Simulation summary

When an O atom (bonded to 1 Ga and 3 Zn; 3.12 Å from the defect) at interstitial H (charge -1; as a hydroxyl; nearest metals Zn at 2.4 Å, Zn at 2.5 Å, Zn at 2.7 Å, In at 3.2 Å and Ga at 3.3 Å) in amorphous InGaZnO4 of low density (5.53 g/cm³) is calculated with HSE06 on r2SCAN geometries (remark: such values missed their lab check; a learned potential made the glass; it may ionize in a larger cell; metals trap two of the electrons, and in HSE06 such forms are almost never as stable as charge +1; includes a lasting rearrangement of the glass), the C_Q (e²qQ/h) of ¹⁷O is 2.22 MHz.
We ran HSE06 on r2SCAN geometries on an O atom (bonded to 3 In; to 4 In without the defect; 3.33 Å from the defect) at an O vacancy holding one H (charge +1; as H on metal; the missing O was bonded to 4 In; nearest metals In at 2.0 Å, In at 2.3 Å, In at 2.6 Å, In at 2.6 Å and In at 3.5 Å) in In-Ga-Zn oxide (amorphous, 4:1:1 metal atomic ratio) (remark: such values missed their lab check; a learned potential made the glass) and found that its C_Q (e²qQ/h) of ¹⁷O is -1.79 MHz.
When an O atom (bonded to 3 In and 1 Ga; 3.00 Å from the defect) at interstitial H (charge -1; as a hydroxyl; nearest metals In at 2.4 Å, In at 2.5 Å, In at 2.9 Å, Ga at 2.9 Å and Ga at 3.3 Å) in In-Ga-Zn oxide (amorphous, 3:1:1 metal atomic ratio) is calculated with LAK on r2SCAN geometries (remark: such values missed their lab check; a learned potential made the glass; metals trap two of the electrons, and in HSE06 such forms are almost never as stable as charge +1), the C_Q (e²qQ/h) of ¹⁷O is -2.10 MHz.
When an O atom (bonded to 1 In and 2 Ga at 1.88 to 2.11 Å) in amorphous In-Ga-Zn oxide (In:Ga:Zn = 2:2:1) (defect-free, quenched sample 7) is calculated with LAK on r2SCAN geometries (remark: such values missed their lab check; a learned potential made the glass), the C_Q (e²qQ/h) of ¹⁷O is 4.28 MHz.